First-principles data

DD-r2SCANH+SOC run on ordered CsZnAs₀.₇₅P₀.₂₅ (Imm2, No. 44) finished: calculated band gap = 1.24 eV
DFT (PBEsol) run on ordered LuSi₀.₅Ge₀.₅S (P4̄m2, No. 115) finished: calculated band gap = 0.00 eV